Simulation summary

La2CrCoO6 (#148) by DFT-r2SCAN -> D_calc 6.829 g/cm³, mean nearest-neighbor separation 2.061 Å, cell parameter a 5.561 Å, lattice parameter c 13.21 Å, average distance between Co and its 6 nearest neighbours 1.990 Å, average distance between Cr and its 6 nearest neighbours 1.966 Å
CdZn2S2Se (#119), at 1 GPa by Stillinger-Weber (force field) -> V/N 22.3 Å³/atom
Ga3AlO6 (R-3) by r²SCAN+D3(BJ)-ATM -> orientationally averaged electronic relative permittivity εr,∞ 3.718, direction-averaged n(0) 1.928, birefringence n∥ − n⊥ relative to the optic axis -0.028
Cs2TlCl3 (#71), +1.5% biaxial strain in the (001) plane by PET-OMAD-S+D3(BJ) (machine-learned potential) -> energy relative to the unstrained structure 1.423 meV/atom, half-trace of the in-plane stress tensor (compression negative) 0.420 GPa
Ni6InSb (#187) by PET-OMat-S (machine-learned potential) -> c44 43.52 GPa, ν_VRH 0.342, polycrystalline P-wave velocity 4.935 km s⁻¹, transverse sound velocity vt of the polycrystalline aggregate 2.417 km s⁻¹, Debye temperature derived from elastic moduli 344.6 K
Cd2OTe (#156), at 1 GPa by BLYP -> V/N 26.4 Å³/atom
Hg5ZnS5Te (#8) by DFT-r2SCAN (remark: without LO-TO splitting) -> top zone-centre optical mode 372 1/cm
SrY2Te4 (#10) by DFT-HSE06 -> formation energy per atom -1.77 eV atom⁻¹
Ge2N2O (#44), +0.8% biaxial strain in the (001) plane by PBEsol on HSE06 bands with spin–orbit coupling -> isotropic average of the electron mobility at room temperature 226.8 cm2/V·s, mean mobility of electrons parallel to the strained plane at room temperature 227.1 cm2/V·s, cross-plane electron mobility (normal to the strained plane, 300 K) 226.2 cm2/V·s
WVO4 (#44) by DFT-HSE06 (remark: doubtful) -> V/N 18.1 Å³/atom
Ti2RhZn (Fm-3m), on the lattice of Sc2RhZn by DFT-HSE06 -> calculated band-gap energy 0.00 eV
Sc4AgAl3 (#139) by DFT-HSE06 -> V/N 19.7 Å³/atom
ordered Cs0.5Rb0.5NaTiO3 (#38), +3.6% uniaxial strain along [100] by DFT-r2SCAN -> lowest optical phonon frequency at Γ (imaginary shown as negative) 45.97 1/cm, orientationally averaged electronic relative permittivity εr,∞ 3.317, direction-averaged n(0) 1.821
CsScS2O8 (#164) by DFT (LDA) -> formation energy per atom -2.44 eV atom⁻¹; vs experiment: CsScS2O8 (trigonal, anhydrous alum type, P321): formation enthalpy = -619.4 kcal/mol (298 K, solution calorimetry)
Mg2Zn2S3Se (Pm) by AM05 -> formation energy per atom -1.01 eV atom⁻¹
AgHg2AlSe2S2 (#8) by evGW0@r²SCAN -> calculated band-gap energy 0.98 eV
Ce2O2Te (#164) by DFT-HSE06 -> maximum atom-resolved spin moment 0.931 μ_B
CsNaCrCl6 (P312) by LDA+U -> total magnetic moment per atom 0.20 μ_B/atom
ZnCd2HgSe4 (Pmm2) by PET-OMAD-S+D3(BJ) (machine-learned potential) -> V/N 25.9 Å³/atom
ScNbO4 (#141) by LAK (remark: doubtful: it includes the strain energy of another functional's geometry) -> formation energy per atom -3.17 eV atom⁻¹
La2Sc (Cmcm) by rev-vdW-DF2 -> V/N 33.1 Å³/atom
ZrSSe (#156) by DFT (LDA) -> V/N 22.2 Å³/atom
B2 CoGa (Pm-3m) by DFT-r2SCAN (remark: without LO-TO splitting) -> top zone-centre optical mode 244 1/cm
ZrCuIn (#194) by DFT-PBEsol -> ab-plane ρ × λ 25.93 10⁻¹⁶ Ω m², ρλ product along [001] 34.94 10⁻¹⁶ Ω m², ν_VRH 0.334, polycrystalline P-wave velocity 4.632 km s⁻¹, transverse sound velocity vt of the polycrystalline aggregate 2.311 km s⁻¹, Debye temperature derived from elastic moduli 295.2 K